Computed values

Task: estimate the r2SCAN result for orthorhombic Ni5Ga intermetallic (space group #65).
Answer: permittivity at 633 nm (ε1) -11 and permittivity at 633 nm (ε2) 22

Q: What does r2SCAN give for orthorhombic RhPt5In2 intermetallic (space group #55)?
A: The permittivity at 633 nm (ε1) is -0.36 and the permittivity at 633 nm (ε2) is 39.

Task: estimate the r2SCAN result for hexagonal GdNi2Ga3 intermetallic (space group #191).
Answer: permittivity at 633 nm (ε1) -1.1 and permittivity at 633 nm (ε2) 17

Task: estimate the r2SCAN result for hexagonal Sc3RhGa3Ge2 (scandium rhodium gallium germanide) (space group #189).
Answer: permittivity at 633 nm (ε1) 11 and permittivity at 633 nm (ε2) 21

Task: estimate the r2SCAN result for tetragonal Ba2Pd4ZnSn3 intermetallic (space group #115).
Answer: permittivity at 633 nm (ε1) -7.7 and permittivity at 633 nm (ε2) 13

Task: estimate the r2SCAN result for orthorhombic BaNiAl4 intermetallic (space group #63).
Answer: permittivity at 633 nm (ε1) -4.8 and permittivity at 633 nm (ε2) 23

Task: estimate the r2SCAN result for orthorhombic Y3RhAg2 intermetallic (space group #65).
Answer: permittivity at 633 nm (ε1) -4.0 and permittivity at 633 nm (ε2) 7.5

Task: estimate the r2SCAN result for monoclinic CaY2HfAs4 (calcium yttrium hafnium arsenide) (space group #10).
Answer: permittivity at 633 nm (ε1) 9.3 and permittivity at 633 nm (ε2) 12

Q: What does r2SCAN give for cubic Pa7Tl intermetallic (space group #225)?
A: The permittivity at 633 nm (ε1) is -17 and the permittivity at 633 nm (ε2) is 37.

Task: estimate the r2SCAN result for rhombohedral Pt2AuSi4 (platinum gold silicide) (space group #166).
Answer: permittivity at 633 nm (ε1) -3.1 and permittivity at 633 nm (ε2) 18

Task: estimate the r2SCAN result for hexagonal Mg6RhIn2 intermetallic (space group #189).
Answer: permittivity at 633 nm (ε1) -18 and permittivity at 633 nm (ε2) 24

Task: estimate the r2SCAN result for tetragonal YSc4Zn5 intermetallic (space group #123).
Answer: permittivity at 633 nm (ε1) 1.9 and permittivity at 633 nm (ε2) 17